r²SCAN+D3(BJ) gives AsCo2O8P (P-1, #2) an atomic volume of 9.9 Å^3/atom.
BEEF-vdW predicts that 1T-niobium diselenide (at 4 GPa) (remark: without LO-TO splitting) has a top zone-centre optical mode of 309 cm-1.